First-principles data

When Ba2SrCaC4O12 (space group Pm) is calculated with HSE06, the ΔH_f is -2.36 eV atom⁻¹. When AlCo2Ga (space group Fm-3m) is calculated with r²SCAN, the ΔH_f is -0.36 eV atom⁻¹. We ran PET-OMAD-S (machine-learned potential) on Tl2SBr3Cl3 (space group Fmm2) and found that its ΔH_f is -0.55 eV atom⁻¹. We ran r²SCAN on Au2 Y1 Zn3 (space group No. 191) and found that its ΔH_f is -0.54 eV atom⁻¹. When Au1 Mg1 Rb1 S2 (space group No. 67) is calculated with r²SCAN, the ΔH_f is -1.21 eV atom⁻¹. We ran HSE06 on Sn4S2Se5Te (space group P3m1) (remark: doubtful: it includes the strain energy of another functional's geometry) and found that its ΔH_f is -0.33 eV atom⁻¹. When Mg3Sc4Ti (space group P4/mmm) is calculated with r²SCAN, the ΔH_f is -0.01 eV atom⁻¹. We ran r²SCAN on Ag1 O1 Sc1 (space group No. 129) and found that its ΔH_f is -2.11 eV atom⁻¹. We ran HSE06 on Ir5 V1 (space group No. 123) and found that its ΔH_f is -0.21 eV atom⁻¹. We ran HSE06 on Ge1 Mn1 Na2 S4 (space group No. 82) and found that its ΔH_f is -1.00 eV atom⁻¹. When Au4 Bi1 Ge4 Sb3 (space group No. 156) is calculated with PBEsol, the ΔH_f is 0.02 eV atom⁻¹. We ran PBEsol on HfPt2Ge3 (space group Pm) and found that its ΔH_f is -0.35 eV atom⁻¹.